compound & space group & system & theory & remark & result \\
\hline
monoclinic ordered Zn$_{0.5}$Cd$_{0.5}$S$_{0.25}$Se$_{0.25}$Te$_{0.5}$ & C2 & superlattice period 1 + 1 & r²SCAN & - & calculated electronic band gap 1.4 eV \\
trigonal CaMgZn$_2$O$_2$S$_2$ & P3m1 & superlattice period 2 + 2 & r²SCAN & - & ΔE$_f$ -1.9 eV/atom \\
CrFePt6 & Pmma & 2/2 superlattice & WC & - & magnetization M 0.9 μB/atom \\
hexagonal LaCo & P6$_3$/mmc & - & PBEsol & doubtful & density of states N(E) averaged over approximately E$_F$ ± 0.4 eV 0.822 states/eV per atom \\
LiSmTeSe & R3m & 1 + 1 superlattice & PBEsol & - & average volume per atom 26 Å³ per atom \\
LiSePS & Pm & - & PBEsol & - & K$_0$ 37 GPa \\
orthorhombic RbTlF$_2$ & Pmmn & superlattice period 2 + 2 & r2SCAN+rVV10 & - & average volume per atom 22 Å³ per atom \\
Mg$_2$Ga$_2$S$_5$ & - & 2D sheet, parallel bilayer, S-on-S stacking & r2SCAN+D4 & - & IP 5.7 eV \\